Computed values

compound, symmetry, case, theory, remark, substitution energy [eV]
Ag2SrSiTe4, I222, "point defect Ga(Si), 1 in every 4 substituted", DFT-PBEsol, -, -0.7
GaNiHf, P-62m, "point defect Li(Ga), 1 in every 9 substituted", DFT-HSE06, doubtful: it includes the strain energy of another functional's geometry, 1.8
Ni2ScP2, P-3m1, "point defect Nb(Sc), 1 in every 6 substituted", DFT-PBEsol, -, 1.0
BaPd3Ga2, P6/mmm, "Cd substituting for Ga, 1 in 12", vdW-DF2, doubtful: it includes the strain energy of another functional's geometry, 0.1
cinnabar-type HgSe, P3221, "Na substituting for Hg, 1 in 12", DFT-HSE06, -, -0.1
wolframite-type WMgO4, -, "point defect S(O) (next to 1 W), 1 in every 16 substituted", DFT-HSE06, -, 4.3
Sc4Ru7Ge6, Im-3m, "Mn substituting for Ru (6-fold site), 1 in 14", r2SCAN+rVV10, -, 0.4
Zn3Hg2Cd2Te7, Cm, "point defect As(Te) (site 2 of 7), 1 in every 21 substituted", r2SCAN+D3(BJ), doubtful: it includes the strain energy of another functional's geometry, 1.2
WC-type RuB, -, "point defect Pb(Ru), 1 in every 18 substituted", DFT-HSE06, -, 6.5
L21 AlRu2Nb, -, "point defect Zn(Ru), 1 in every 16 substituted", DFT-HSE06, -, 2.4
Cu4AgTi3, Pmm2, "point defect Au(Ag), 1 in every 4 substituted", r2SCAN+rVV10, -, -0.8
CuAl2-type In2Ag, -, "point defect As(In), 1 in every 16 substituted", MACE-MPA-0 (machine-learned potential), -, 0.3
AgAlTe2, I-42d, "P substituting for Te, 1 in 16", AM05, doubtful: it includes the strain energy of another functional's geometry, 0.9
Cu4SrAs2, P4_2/mnm, "point defect Ag(Cu), 1 in every 16 substituted", DFT-HSE06, -, 0.2
SnPt9Zr2, P4/mmm, "point defect Cu(Pt) (site 2 of 4), 1 in every 18 substituted", BEEF-vdW, doubtful: it includes the strain energy of another functional's geometry, 1.1
AlB2, P6/mmm, "point defect P(B), 1 in every 48 substituted", DFT-r2SCAN, doubtful, 3.0
RaO, Fm-3m, "point defect La(Ra), 1 in every 16 substituted", DFT-PBEsol, doubtful, -1.2
PtLi2H6, Fm-3m, "point defect Bi(Pt), 1 in every 8 substituted", DFT-PBEsol, -, 7.1
Cr4WHf, F-43m, "point defect Ti(Cr), 1 in every 16 substituted", rMS-RPBEl, doubtful: it includes the strain energy of another functional's geometry, -0.1
HfTiSe2Te2, P3m1, "Bi substituting for Te (site 2 of 4), 1 in 12", vdW-DF2, doubtful: it includes the strain energy of another functional's geometry, 1.3
stannite ZnCu2SiTe4, I-42m, "point defect Se(Zn), 1 in every 4 substituted", DFT-r2SCAN, doubtful, 2.2
VAgO3, P1, "point defect Au(Ag) (site 2 of 4), 1 in every 8 substituted", GAM, doubtful: it includes the strain energy of another functional's geometry, 1.1
AgNCO, R-3, "point defect As(N), 1 in every 12 substituted", PET-OMat-S (machine-learned potential), -, 1.8
AlGa2As3, R3, "point defect Si(Al) (site 1 of 2), 1 in every 8 substituted", DFT-PBEsol, doubtful, 1.5
La4PoTe3, Pm-3m, "point defect Sn(Po), 1 in every 4 substituted", PET-MAD-S 1.6 (machine-learned potential), -, 0.3
CaMgZn2Al2, P-3m1, "Ag substituting for Zn, 1 in 12", r2SCAN+SOC, -, 0.0
AuSrSi, P-6m2, "point defect Pb(Si), 1 in every 8 substituted", DFT-HSE06, doubtful: it includes the strain energy of another functional's geometry, 0.1
Ge2Sb4SeTe7, Pm, "point defect I(Te) (site 2 of 7), 1 in every 14 substituted", DFT (LDA), doubtful: it includes the strain energy of another functional's geometry, -0.1
CoNb2Si2, C2/m, "point defect Fe(Co), 1 in every 6 substituted", DFT-PBEsol, -, 0.3
TiHf3O8, P-43m, "point defect F(O) (3-fold site), 1 in every 16 substituted", DFT-r2SCAN, -, 0.9
alpha-OsP4, P21/c, "Co substituting for Os, 1 in 6", DFT-PBEsol, -, 0.3
Li4TeO5, P-1, "point defect S(O) (site 5 of 5), 1 in every 20 substituted", DFT-HSE06, -, 3.4